First-principles data

WC gives a substitutional boron impurity at the carbon site (BC) in cubic dititanium carbide (x_B = 25%) an electronic DOS in a window of about ±0.4 eV centered on the Fermi energy of 0.619 states/eV per atom.